Calculated properties

AgNiTi2 (No. 123), on the lattice of Sc2NiAg by AM05 -> density of states within about 0.2 eV of the Fermi level 1.710 states/eV per atom, mean Fermi velocity 1.855 10⁵ m/s, spin polarisation near the Fermi level 26.27 %, largest spin moment on one atom 0.413 μB
Mg2SiO4 (Fd-3m) by r2SCAN+D3(BJ) -> static dielectric constant 7.4; vs expt.: Mg2SiO4 (forsterite, Pnma): static permittivity 6.2 (298 K)
GeSi3 (No. 59), +3% biaxial strain in the (001) plane, other dimensions held by r2SCAN -> mean distance to the nearest neighbour 2.407 Å, shortest distance from Ge to its first shell of neighbours 2.442 Å, longest distance from Ge to its first shell of neighbours 2.455 Å
CaBaTe2 (No. 123) by PET-OMAD-S (machine-learned potential) -> formation energy -1.63 eV per atom
NiIrLa2 (No. 160) by HSEsol -> density of states within about 0.2 eV of the Fermi level 0.734 states/eV per atom
GaNaGeS4 (No. 82) by PBEsol -> bulk modulus 25 GPa
Cd3MgS4 (No. 12) by PBEsol -> formation energy -0.78 eV per atom
AgLa5S8 (No. 216) by MVS -> calculated band gap 2.67 eV